{"formula": "Re2GaGe2", "sg": "I4/mmm", "xc": "optB86b-vdW", "volume [Å³ per atom]": 15}